Calculated properties

Y4InSe2S (I4/mmm); WC (remark: doubtful: it includes the strain energy of another functional's geometry); energy of mixing ΔE_mix (reference states: Y₄InSe₃ and Y₄InS₃, both in space group I4/mmm): 1.670 meV per atom